Calculated properties

| Formula | Symmetry | Method | Theoretical band gap [eV] |
|---|---|---|---|
| monoclinic FeO₂Se₄VY₂ | C2/m | HSE | 0.0 |
| monoclinic Ag₂C₃CuN₃S₃ | Cm | r2SCAN+D3(BJ)-ATM | 2.4 |